1. P21/c monoclinic phase of Hf0.5Zr0.5O2 with Al dopants at 18.8% of cation sites and charge-neutralizing O vacancies at 4.69% of sites, zero pressure, one Hf13Zr13Al6O61 SQS: HSE (remark: not checked against measurements) mean high-frequency relative permittivity 4.14
2. initially clean Al(111) after adsorption of 4.8 F atoms per nm², surface unit cell of 0.83 nm²: RPBE//r2SCAN+rVV10 (remark: a rebuilt layer, which a real surface needn't reach; r2SCAN+rVV10 missed its lab check on level shifts) electron work function 4.47 eV, Δφ vs. the unmodified surface 0.45 eV
3. Mo2N in I4_1/amd, #141, Ag diffusion via vacancies, on the Mo sublattice, in a pair with one Mo vacancy: RPBE on r2SCAN geometries (remark: not checked against measurements; the host's order may not be its lowest; the perfect host can distort, which makes this less sure; the ideal crystal is unstable in this method; may not be converged with the cell's size) vacancy–solute binding energy, positive for attraction 0.45 eV
4. free-standing rhombohedral (R3) HfO2(111) slab with 4 cation layers, bare slab, face polarity assigned from the unrelaxed cut, indices in the 5.1 × 5.1 × 5.1 Å basis: r2SCAN+rVV10 (remark: not checked against measurements; the film left that phase as it relaxed, and what it became depends on the search) cation Bader charge averaged over cation layer 1 (layer 1 at the positive polar face) 2.63 e, cation Bader charge averaged over cation layer 2 (layer 1 at the positive polar face) 2.66 e, cation Bader charge averaged over cation layer 3 (layer 1 at the positive polar face) 2.66 e, cation Bader charge averaged over cation layer 4 (layer 1 at the positive polar face) 2.64 e
5. CdS in P6_3mc, #186, substitutional Fe solute on the Cd site at the (0001) deformation fault (I2), q = +1: r²SCAN QTAIM charge of Fe in the site adjacent to the fault plane 1.29 e, dNN(Fe), site closest to fault plane 2.311 angstrom, Bader charge on Fe in the bulk-like region far from the fault 1.30 e, dNN(Fe) far from the fault 2.306 angstrom
6. amorphous SiO2 with 4.1 OH/nm², reaction Mo(cht)(CO)3 → Mo(cht)(CO)2* + CO (Mo(cht)(CO)3 = tricarbonyl(cycloheptatriene)molybdenum) at a full inhibitor layer of butylphosphonic acid (bound by BuPO3H2 + OH* → PC4H10O3* + H2O; 3.4 per nm²), lateral cell area 1.45 nm², under 10 Pa of gas: transition-state theory on rev-vdW-DF2//r2SCAN+rVV10 (remark: not checked against measurements; from a constrained structure, not a true saddle; one patch of a glass that a learned potential made; the slab has a lower form; with estimated vibrations) log10[k(250 °C)/s⁻¹] for the adsorbed precursor state reacting -26.3
7. the Cu vacancy on Al-terminated θ-CuAl2(001), ideal cut, lowest-energy termination: GGA-PBEsol (remark: not checked against measurements; its lowest form is Al vacancy plus Al on Cu's site) effective formation energy for the stoichiometric composition of the bulk at 300 °C, relative to that bulk 0.90 eV
8. the gas-phase ion-pair formation e⁻ + MoCl2 → MoCl⁺ + Cl⁻ + e⁻: B2GP-PLYP-D3(BJ)//ωB97X-D3(BJ) (remark: not checked against measurements) thermochemical threshold at 0 K 8.48 eV